PBEsol+D3 run on CaBa4O5 (I4/m) finished: enthalpy of formation = -2.94 eV per atom
HSE06 run on HgPb4S5 (I4) finished: enthalpy of formation = -0.43 eV per atom
PBEsol run on Sc5SiS4 (I4/m) finished: enthalpy of formation = -1.79 eV per atom
r²SCAN run on Cu2GeTe3 (Cm), Cm order finished: enthalpy of formation = -0.08 eV per atom; vs measured: Cu2GeTe3 (phase not stated): formation enthalpy = -92 kJ/mol (298 K, EMF)
PBEsol run on NiPt7 (Fm-3m), FM state finished: enthalpy of formation = -0.02 eV per atom
SevenNet-0 (machine-learned potential) run on Li3Co2Hf3 (P-62m) (remark: doubtful: it relaxed to a cell whose proportions differ from the given one's by over 8%) finished: enthalpy of formation = -0.05 eV per atom
r²SCAN run on BaCr2O5 (Pmmn) finished: enthalpy of formation = -2.43 eV per atom
PBEsol run on Ga2Au2Y (P4/nmm) finished: enthalpy of formation = -0.65 eV per atom